Computed values

amorphous HfO2 with 6.7 OH per nm², inhibitor layer of benzoic acid (bound by PhCOOH + OH* → C7H5O2* + H2O), 1.19 nm² cell
functional: optB88-vdW//r2SCAN+rVV10
remark: r2SCAN+rVV10 missed its lab check on layers' densities and losses; one patch of a glass that a learned potential made
reaction energy per added molecule from 0 to 0.8 per nm²: -0.71 eV